Calculated properties

Task: estimate the r2SCAN+rVV10 result for CO adsorbed on α-cristobalite SiO2(101) with 4.9 NH2 per nm² (coverage 0.61 × 10¹⁴ cm⁻², molecular state) (remark: the surface is metastable, as it has a lower form; at best metastable, as a reacted form is lower in r2SCAN+rVV10).
Answer: shortest non-bonded adsorbate C to surface H distance 2.50 angstrom and largest change in d(C–O) from the free to the adsorbed molecule 0.000 angstrom